DFT results

compound  symmetry  case  theory  remark  result
MgO  -  Ni substitutional on Mg, charge -1, spin 1/2, about D2h symmetry, nucleus: Mg with 6 O at 1.99 to 2.12 Å, 4.23 Å from the atom with the most spin, mean of 2 alike  HSE06  the isotropic part lacks core polarization  ²⁵Mg principal hyperfine coupling constant of smallest magnitude -0.42 MHz; ²⁵Mg A-tensor eigenvalue ranked second by absolute value -0.43 MHz; largest-magnitude ²⁵Mg A-tensor eigenvalue -0.73 MHz
RuAl  Pm-3m  Ti substitutional on Al, CsCl structure, 108-atom host supercell  r2SCAN  not checked against measurements  site-preference energy vs. Ti_Ru, Ru-rich limit 2.06 eV
otherwise clean AlSb(110) surface  -  reaction AsH3(g) + CH3* → AsH2* + CH4(g) (exchange with a surface group; the molecule's H atom bonds to the surface group's C atom, and the rest of the molecule stays on the surface) at a surface Al atom, H bonded to a neighbouring Sb, A = 1.61 nm² per cell  transition-state theory on ωB97M-V//r²SCAN+rVV10  not checked against measurements  base-10 logarithm of the per-site rate (s⁻¹, per free site) of barrier crossing from the gas at 1 Torr and 400 °C -1.2; base-10 logarithm of the per-site rate (s⁻¹, per free site) of barrier crossing from the gas at 1 Torr and 550 °C -0.7; base-10 logarithm of the per-site rate (s⁻¹, per free site) of barrier crossing from the gas at 1 Torr and 700 °C -0.3; log10 k_ads→TS (k in s⁻¹) at 400 °C 2.8; log10 k_ads→TS (k in s⁻¹) at 550 °C 4.4; log10 k_ads→TS (k in s⁻¹) at 700 °C 5.5
a shorted capacitor of polar (Pca21) HfO2 (001) between W(110) electrodes  -  8 cation planes thick, bcc W strained to fit the film, abrupt single-domain model, polarization counted from cubic fluorite, with 1/2 H added for each outermost cation at its top interface, polarized toward the top interface  r²SCAN+rVV10  not checked against measurements  Φn(top interface) − Φn(stoichiometric top interface) -0.17 eV
monolayer puckered GeSe (free-standing) containing Si_Ge  -  -  r²SCAN+rVV10  -  ground-state charge for electron chemical potential at midgap 0.00 e
aqueous conversion of [Mg(C6H5O2)(H2O)4]⁺ (octahedral, singlet, ligand bound by 1 phenolic O and 1 phenolic OH, protonated at coordinated phenolic O) to [Mg(C6H5O2)(H2O)5]⁺ (octahedral, singlet, ligand bound by 1 phenolic O, protonated at phenolic O)  -  balanced by liquid water; ligand, in any protonation state: catecholate  r²SCAN-D4/SMD//B3LYP-D4 with no outer waters  not checked against measurements  ΔG°(25 °C) 6.2 kJ/mol
P21/c-phase Hf0.5Zr0.5O2 with 12.5% of the cation sites taken by Y and 6.25% of the anion sites taken by F  -  stress-free, Hf14Zr14Y4O60F4 SQS supercell, one configuration  r2SCAN  not checked against measurements  ⟨ε∞⟩ 4.47
diamond cubic Si  Fd-3m  Pt on Si's site next to interstitial C, net spin 1 μB at charge +1 and 0 μB at charge 0, in a metastable form at charge +1  HSE06  the same atoms are lower as another defect; the spin is unsure; such values missed their lab check  energy released on relaxing charge state +1 from the equilibrium geometry of charge state 0 to its own 0.11 eV; Huang–Rhys factor for lattice relaxation after the charge-state change 0 → +1, evaluated in charge state +1 5.4; effective phonon frequency ħΩ for charge state +1 in the +1/0 configuration coordinate diagram 20 meV; energy released on relaxing charge state 0 from the equilibrium geometry of charge state +1 to its own 0.11 eV; Huang–Rhys factor for lattice relaxation after the charge-state change +1 → 0, evaluated in charge state 0 5.2; effective phonon frequency ħΩ for charge state 0 in the +1/0 configuration coordinate diagram 20 meV
β-phase Si3N4(0001), clean and reconstructed  -  one impact of a neutral 35 eV Ar atom, incident along the normal, aimed at a point 0.1 Å from the highest Si atom, on a line that passes 0.10 Å from Si 0.6 Å below the top and 1.66 Å from N at the top, slab at 0 K, at the moment of the greatest force on the projectile  r2SCAN  not checked against measurements; one trajectory, not a mean  potential energy change ΔE_pot from the resting slab and far-off projectile 19.60 eV
reaction Hf(N(CH3)2)4* + H* → Hf(N(CH3)2)3* + HN(CH3)2* on Hf/N-terminated HfN(100)  -  -  harmonic transition-state theory on rev-vdW-DF2  this method missed its lab check on barriers; the saddle is only one stage's, and another may be higher; a lower minimum lies just before the saddle; DFT didn't follow the whole path  200 °C forward rate constant per site at unit coverages, log10(k/s⁻¹) -5.5; 300 °C forward rate constant per site at unit coverages, log10(k/s⁻¹) -2.5; 400 °C forward rate constant per site at unit coverages, log10(k/s⁻¹) -0.4
CH3N(CH3)CH2CHNCH3 adsorbed on the (10-11) facet of Ni2Al3 with Al as the terminating layer  -  -  rev-vdW-DF2  -  nearest surface Al distance from adsorbate N 1.86 Å; nearest surface Al distance from adsorbate C 2.04 Å; d_max(C-N) within the adsorbate 1.51 Å; length of the C–C bond in the adsorbed state 1.53 Å
(101)-oriented α-cristobalite SiO2 with a single-silanol surface concentration of 4.9 × 10¹⁴ cm⁻²  -  C atom (in C2H7O3Si; bonded to 3 H and O; one of 2 alike) of the adsorbed product of the step O-Si(nPr)(OMe)2* + H2O → O-Si(OH)(OMe)2* + C3H8 (earlier: Si(nPr)(OMe)3 binds at O-H and loses OMe as MeOH), θ = 0.61 nm⁻²  r²SCAN ΔSCF on r²SCAN+rVV10 geometries  not checked against measurements; the product may have lower forms  core-level C 1s binding-energy shift (relative to C bonded to 3 H and O in gaseous Si(nPr)(OMe)3, a mean over 3 such atoms) -0.04 eV; initial-state part of the C 1s shift (relative to C bonded to 3 H and O in gaseous Si(nPr)(OMe)3, a mean over 3 such atoms) 0.54 eV; final-state (screening) part of the C 1s shift (relative to C bonded to 3 H and O in gaseous Si(nPr)(OMe)3, a mean over 3 such atoms) -0.58 eV
ZnTe  -  complex formed by an Al substitutional on Zn and a Te monovacancy, defect charge +1, Cs point symmetry  RPBE at r²SCAN's lattice  the structure may be metastable in r2SCAN  length of the Al–Zn bond at the defect center in a supercell of 64 lattice sites with single-k-point sampling 2.673 Å
oxygen vacancy (V_O) close to the interface between amorphous Hf0.5Zr0.5O2 and amorphous SiO2  -  1.2 Å into the amorphous Hf0.5Zr0.5O2 from interface 1, total charge 0, reaction: the O vacancy + H2 → 2 H on its cations  RPBE  one path at one site in one model; the H2 is bound to the site; the start differs between HSE06 and r2SCAN; not checked against measurements  activation energy of the forward reaction 0.17 eV; reaction energy ΔEr (EFS − EIS) -1.57 eV
amorphous In-Ga-O with In:Ga = 2:1  -  O atom (bonded to 2 In and 1 Ga; to 2 In and 2 Ga without the defect; 3.49 Å from the defect) at an O vacancy (charge +2; the missing O was bonded to 1 In and 2 Ga; nearest metals Ga at 2.1 Å, In at 2.2 Å, Ga at 2.6 Å, Ga at 2.8 Å and In at 3.6 Å)  r2SCAN  such values missed their lab check; a learned potential made the glass; includes a lasting rearrangement of the glass  ¹⁷O NMR quadrupolar coupling parameter C_Q 5.37 MHz; ηQ 0.20
TiSi2  Cmcm  Rh diffusing by the vacancy mechanism, on the Ti site, paired with a V_Ti, axes a < c < b, rich limits from the pure elements or spontaneous vacancy formation, competing phases ignored  RPBE on r²SCAN geometries  the same calculation in r2SCAN missed its lab check; diffusion in real samples may be far faster  Ea for diffusion, equilibrium cv, Ti-rich 6.16 eV; Ea for diffusion, equilibrium cv, Si-rich 4.78 eV